DFT results

crystal; case; method; remark; QCC C_Q for Zn-67 [MHz]
amorphous InGaZnO4 (cooled at 270 K/ps); Zn atom (bonded to 4 O at 1.88 to 2.11 Å), defect-free, quenched sample 7; HSE06 on r²SCAN geometries; "such values missed their lab check; a learned potential made the glass"; 24.9